reaction Ni(CH2CHCH2)(Cp)* → Ni(CH2CHCH2)* + (Cp)* on Si-terminated NiSi2(111) precovered with 5.2 I per nm², in-plane cell area 1.15 nm²
functional: r²SCAN+rVV10//rev-vdW-DF2
remark: the same calculation in rev-vdW-DF2 missed its lab check on clean surfaces' barriers; DFT didn't follow the whole path
activation barrier from the adsorbed reactant: 0.92 eV

the reaction MoO2(acac)2* → MoO2(CH3C(O)CHC(CH2)O)(acac)* + H* on Mo(321) precovered with 5.4 Al per nm², 1.67 nm² cell, acac: acetylacetonate
functional: rev-vdW-DF2
remark: this method missed its lab check on clean surfaces' barriers
activation barrier from the adsorbed reactant: 0.16 eV
energy of the transition state relative to the gas-phase reactant: -5.93 eV

the reaction AlH(CH3)2* → AlH(CH3)* + CH3* on Al-terminated Al3Ti(110) precovered with 8.6 Br per nm², 1.4 nm² cell
functional: RPBE//rev-vdW-DF2
remark: the surface itself rearranges; the layer rearranges into a lower form than its reference; an adsorbed state may be short-lived; the layer has a lower arrangement that the search missed; the barrier may be far too high, as the path may not begin at the reactant's lowest pose; counts from the reactant's rearranged layer; may include a further rebuilding of the surface; only an estimate, as no saddle converged
activation barrier from the adsorbed reactant: 1.68 eV

N-loss step HCN* → CH* + N* on the ScSi(010) slab (Sc/Si-terminated, bulk cell edges c < a < b)
functional: r²SCAN+rVV10//rev-vdW-DF2
remark: the same calculation in rev-vdW-DF2 missed its lab check
activation barrier from the adsorbed reactant: 0.88 eV
energy of the transition state relative to the gas-phase reactant: -1.01 eV

SiH2I2* dissociation into SiHI2* and H* on the Si-terminated (112) surface of tetragonal WSi2 with 14.5 preadsorbed F atoms per nm², in-plane cell area 1.24 nm²
functional: optB88-vdW//rev-vdW-DF2
remark: the same calculation in rev-vdW-DF2 missed its lab check on clean surfaces' barriers; the surface itself rearranges; the layer rearranges into a lower form than its reference; the layer has a lower arrangement that the search missed; counts from the reactant's rearranged layer; may include a further rebuilding of the surface; only an estimate, as no saddle converged
activation barrier from the adsorbed reactant: 1.65 eV

the reaction cyclo[C(CH3)(O)CHCHCHCH]* → cyclo[C(CH3)(O)CHCCHCH]* + H* on Rh(100)
functional: r²SCAN+rVV10//rev-vdW-DF2
remark: the same calculation in rev-vdW-DF2 missed its lab check
activation barrier from the adsorbed reactant: 0.90 eV

SiH2Cl2* → SiHCl2* + H* elementary reaction on Si-terminated MnP-type RhSi ((011) facet, axes b < a < c) with an Cl precoverage of 8.8 per nm², in-plane cell area 1.58 nm²
functional: r²SCAN+rVV10//rev-vdW-DF2
remark: the same calculation in rev-vdW-DF2 missed its lab check on clean surfaces' barriers
activation barrier from the adsorbed reactant: 0.90 eV
energy of the transition state relative to the gas-phase reactant: 0.55 eV

reaction Ir(MeCp)(cod)* → Ir(cyclo[CCH2CH2CHCHCH2CH2CH])(MeCp)* + H* on Ir(111) precovered with 5.6 CO per nm², 1.61 nm² cell, cod: 1,5-cyclooctadiene
functional: optB88-vdW//rev-vdW-DF2
remark: the same calculation in rev-vdW-DF2 missed its lab check on clean surfaces' barriers
activation barrier from the adsorbed reactant: 0.76 eV